DFT results

r2SCAN meta-GGA gives NaHoP4O12 [P21/c] an elastic shear modulus of 38 GPa and a Young's modulus (Y) of 94 GPa. r2SCAN meta-GGA predicts that CoMn$_3$V$_2$ [P4/mmm] has an elastic shear modulus of 88 GPa and a Young's modulus (Y) of 215 GPa. r2SCAN meta-GGA gives Ti$_5$O$_2$ [C2/c] an elastic shear modulus of 89 GPa and a Young's modulus (Y) of 228 GPa. r2SCAN+rVV10 predicts that GeSi$_2$O$_6$ [C2/c] has an elastic shear modulus of 28 GPa and a Young's modulus (Y) of 65 GPa. r2SCAN+rVV10 predicts that LiKSi$_{10}$O$_{21}$ [P2/c] has an elastic shear modulus of 37 GPa and a Young's modulus (Y) of 86 GPa. r2SCAN meta-GGA predicts that CaSrBN$_2$Cl [Pnma] has an elastic shear modulus of 22 GPa and a Young's modulus (Y) of 59 GPa. r2SCAN+U+rVV10 predicts that CrCuO$_4$ [Cmcm] has an elastic shear modulus of 33 GPa and a Young's modulus (Y) of 87 GPa. r2SCAN meta-GGA predicts that Co$_2$AgO$_4$ [Fd$\bar{3}$m] has an elastic shear modulus of 25 GPa and a Young's modulus (Y) of 71 GPa. r2SCAN+rVV10 predicts that PtAlF7 [P21/c] has an elastic shear modulus of 31 GPa and a Young's modulus (Y) of 73 GPa. r2SCAN+rVV10 predicts that MgAs$_2$ [I4$_1$22] has an elastic shear modulus of 20 GPa and a Young's modulus (Y) of 52 GPa. r2SCAN meta-GGA predicts that ZrHf$_2$Si$_2$ [P4/mbm] has an elastic shear modulus of 99 GPa and a Young's modulus (Y) of 242 GPa. r2SCAN meta-GGA predicts that Ta$_2$TiSc$_2$N$_5$ [R$\bar{3}$m] has an elastic shear modulus of 194 GPa and a Young's modulus (Y) of 474 GPa. r2SCAN meta-GGA predicts that Tc$_2$TaTi [Fm$\bar{3}$m] has an elastic shear modulus of 106 GPa and a Young's modulus (Y) of 279 GPa. r2SCAN+rVV10 predicts that K$_2$S [P$\bar{6}$2m] has an elastic shear modulus of 12 GPa and a Young's modulus (Y) of 31 GPa. r2SCAN meta-GGA predicts that B2 GaRh [Pm$\bar{3}$m] has an elastic shear modulus of 77 GPa and a Young's modulus (Y) of 206 GPa. r2SCAN+U predicts that Sr9Fe5WO21 [Cm] has an elastic shear modulus of 75 GPa and a Young's modulus (Y) of 190 GPa.